* LaLuAl2O6 (I-42m): GGA-PBEsol average electron effective mass 0.71 m0